According to DD-RSH-CAM, Ce on W's site in 2H-WS2 [P63/mmc] (remark: less sure for a partly filled d or f shell; not checked against measurements) has a transition level ε(−/2−) measured from the VBM of 0.75 eV and a transition level ε(−/2−) measured down from the CBM of 0.87 eV.